Calculated properties

| compound | case | method | remark | thermodynamic charge-state transition energy (+1/-1) from the valence band top of GaAs [eV] |
|---|---|---|---|---|
| a Ga dangling bond (backed by two As and one O) near the interface of Al2O3 on Ga-terminated GaAs(001) | 0.7 Å into the GaAs from interface 1, the upper cation-terminated (001) face of GaAs against Al2O3 | HISS | one site in one model; the same calculation in HSE06 failed its lab check on Si and SiC | 1.33 |